Compound  Theory  Work of separation [J/m²]  Shortest distance across [Å]  Interface dipole [eV]
R3̄m CdCl₂(0001)/R3̄c NaNO₃(0001) stack  r²SCAN+rVV10  0.128  3.11  -0.0999